According to r²SCAN, a H<sub>i</sub> center in GaP (charge +1, atom: Ga with 1 H at 1.89 Å and 3 P at 2.30 Å, 1.9 Å from the defect) has a Bader charge of Ga (ground state) of 0.78 e and a change in the Bader charge of Ga (from the perfect crystal) of -0.02 e.
According to HSE06-D3(BJ)//r2SCAN+rVV10 with a CCSD(T) cluster correction, the reaction O-H* + SiH3(NiPr2) → O-SiH2(NiPr2)* + H2 (first ligand exchange) on amorphous SiO2 with 4.1 OH per nm² (1.45 nm² cell) (remark: not checked against measurements; includes a rearrangement after desorption; one patch of a glass that a learned potential made) has a desorption energy of the gaseous product of -0.22 eV.